DFT results

r²SCAN predicts that a Σ17(530) grain boundary in Mo with O for its roomy atom has an excess volume ΔV/A of 0.592 Å and a specific resistance of 1.028 fΩ m².